DFT results

Fe8Ni2InGa3 (Pm)
functional: SOGGA11
remark: doubtful: it includes the strain energy of another functional's geometry
formation energy referenced to the R3̄m phases of Fe₄NiGa₂ and Fe₄NiIn₂: 13.39 meV atom⁻¹